ordered Mg₀.₇₅Zn₀.₂₅Cl₂ [C2]
functional: r2SCAN
remark: doubtful: it relaxed to a cell whose proportions differ from the given one's by over 8%
E_f: -1.89 eV/atom

HfTiNi2Si8 [P2/m]
functional: LDA
E_f: -0.42 eV/atom

MgYAu2Hg2 [P-3m1]
functional: PBEsol
E_f: -0.51 eV/atom

AgTi₅ [P-6m2]
functional: r2SCAN
E_f: 0.05 eV/atom

Hf₂SiN [P6₃/mmc]
functional: LDA
E_f: -1.40 eV/atom

GeSb₂S₄ [R-3m]
functional: r²SCAN+rVV10
E_f: -0.29 eV/atom

Hf₄CuGeC₂ [P-6m2]
functional: HSE06
remark: doubtful: it includes the strain energy of another functional's geometry
E_f: -0.69 eV/atom

Ga2Al2As3P [Cmm2]
functional: PET-OMAD-S (machine-learned potential)
E_f: -0.39 eV/atom

Hf₃TiN [Pm-3m]
functional: HSE06
remark: doubtful: it includes the strain energy of another functional's geometry
E_f: -0.71 eV/atom

NaBeAs [P-6m2]
functional: HSE06
E_f: -0.47 eV/atom

ordered Hf₀.₅Zr₀.₅As₀.₅P₀.₅ [P6₃mc]
functional: HSE06
remark: doubtful: it includes the strain energy of another functional's geometry
E_f: -1.44 eV/atom

In₂Al₄N₃As₃ [P3m1]
functional: PBEsol
E_f: -0.28 eV/atom